DFT results

Q: What does GFN1-xTB (tight binding) give for tetragonal ordered Sn0.5Ge0.25Si0.25 in P-4m2, #115?
A: The volume is 28 Å³ per atom.